Simulation summary

cubic diamond (carbon), As(C)-C(i), charge 0, spin 1/2, about Cs symmetry, nucleus: C with 4 C at 1.45 to 1.59 Å, 2.27 Å from the atom with the most spin, mean of 2 alike; r2SCAN on HSE06 geometries (remark: its atoms moved far from the named sites; in a test radical the isotropic part was over 25% off the all-electron value); isotropic ¹³C hyperfine coupling a 32.4 MHz; axial ¹³C hyperfine coupling b (A∥ = a + 2b) 3.56 MHz
4H-silicon carbide, defect pair of a vanadium atom occupying a Si lattice site and H at an interstitial site, 4H polytype, charge +1, spin 1/2, on the quasi-cubic site of Si, about C1 symmetry, nucleus: C with 3 Si at 1.87 to 1.91 Å and 1 V at 1.89 Å, 1.89 Å from the atom with the most spin; DFT-HSE06; isotropic ¹³C hyperfine coupling a -17.2 MHz; axial ¹³C hyperfine coupling b (A∥ = a + 2b) -1.86 MHz; net spin on the atom (in its Voronoi cell) -0.043 electrons; net s spin on the atom (in its PAW sphere) -0.003 electrons; net p spin on the atom (in its PAW sphere) -0.031 electrons